CaTiPbO<sub>5</sub> in P-1
functional: MACE-MPA-0+D3(BJ) (machine-learned potential)
remark: doubtful: the cell and its end members may not have kept one structure
excess enthalpy over a mechanical mixture of P-1 CaTi<sub>2</sub>O<sub>5</sub> and P-1 CaPb<sub>2</sub>O<sub>5</sub>: 35.15 meV/atom